First-principles data

Crystal  Symmetry  Method  Result
HfMn4Ga  F-43m  r2SCAN  sizes of spin moments (with spin-orbit coupling, Mn) 2.72 μB
Na3Ca2PaSe6  C2/m  HSE06  calculated band gap 3.0 eV